DFT results

A fluorine–vacancy defect pair (F_O–V_N) in sinoite (Si2N2O) (charge -2, atom: Si with 1 F at 1.71 Å, 2 N at 1.89 to 1.91 Å and 2 Si at 2.48 to 2.51 Å, 1.1 Å from the defect) was studied in HSE06 ΔSCF on r²SCAN geometries (remark: such values missed their lab check; the frozen core may make Si's shifts 10 to 20% too large), where its ΔBE(Si 2p) vs. defect-free bulk equals -2.76 eV. Within PBE0-D3(BJ)//ωB97X-D3(BJ), F-atom loss on electron ionization of gaseous BiF4 (products: BiF3⁺ + F + 2 e⁻) (remark: not checked against measurements) is found to have a thermodynamic threshold energy at 0 K of 13.36 eV. the reaction MoH2* + H* → MoH* + H2* on the Mo(111) surface was studied in rev-vdW-DF2, where its Mo-H bond length in the transition state (breaking bond) equals 3.29 Å, its TS distance of the nascent H–H bond equals 1.16 Å, its magnitude of the TS imaginary frequency with the slab atoms held fixed equals 905 cm^-1, its q_Bader(ads) at the TS equals -0.74 e and its zero-point vibrational energy correction to the forward reaction barrier equals -0.07 eV. Within r²SCAN on HSE06 geometries, a silicon–oxygen defect pair (Si_Ga–O_i) in beta-Ga2O3 (C2/m, monoclinic) (charge 0, spin 1/2, on the Ga site with 4 O at a mean 1.84 Å, about C1 symmetry, nucleus: O with 1 Si at 1.76 Å, 2 Ga at 1.92 to 2.02 Å and 1 O at 2.01 Å, 2.01 Å from the atom with the most spin) (remark: this charge is never the stable one; the sign means little, as η is near 1) is found to have a ¹⁷O quadrupole coupling constant of -2.15 MHz. Within ωB97M-V/SMD//B3LYP-D4, the first transition state in the aqueous cleavage of the Si-O bond of Si(CH3)3-OSiH3 (a cluster model of a low-k organosilicate) by water (helped by ethylenediamine) (3 further explicit waters, etchant at 1 mol/L, associative path; at this point: Si-O forms and H transfer) is found to have a Si-O WBO (bond to leaving group) of 0.55, an intrinsic atomic orbital partial charge on the central silicon atom of 1.51 e, an IAO charge q(O) of the leaving atom of -1.01 e and a Wiberg bond order of the Si–O bond being formed of 0.19. sphalerite-type Al0.67Sc0.33N with Mg and Ti occupying 8.33% and 8.33% of the cation sublattice, respectively (stress-free, one quasi-random Al24Sc16Ti4Mg4N48 cell) was studied in HSE06 on r²SCAN+rVV10 geometries (remark: not checked against measurements), where its energy difference from the wurtzite phase, E − E_wurtzite equals 122.6 meV per formula unit. C on N's site next to P on Si's site in beta-Si3N4 (P63/m) (charge 0, C1 symmetry, local vibrational mode: the 2nd highest of 2, mostly of atoms other than the defect's P and C, in a phonon gap) was studied in r2SCAN meta-GGA, where its fraction of the mode's kinetic energy on an N atom 1.69 Å from the defect's P (largest fraction among 3 such atoms) equals 0.52, its KE(N)/KE(mode) for N at 1.69 Å from defect P (2nd highest ratio of 3 such atoms) equals 0.08, its mode KE fraction on one nearby Si equals 0.07, its fractional contribution of the defect's phosphorus atom to the kinetic energy of the mode equals 0.06 and its fractional contribution to the mode's kinetic energy from the 3rd largest contributor of 3 nitrogen atoms 1.69 Å from the defect's phosphorus equals 0.03. The reaction Si-O + HF → Si-F + H-O of one molecule with one Si-O bond in Al2SiO5 (amorphous) (at one 1.57 Å bond picked for a low transition state, with the attacked Si bonded to 4 O, and the leaving O to 1 Si and 1 Al at an angle of 121° to the bond) was studied in PBE0-D3(BJ) on r²SCAN+rVV10 geometries (remark: not checked against measurements; a learned potential made the glass; other bonds change too; the search is unsure in glasses with a metal), where its energy of the molecular precursor state relative to the gas-phase molecule plus the empty glass equals -0.20 eV.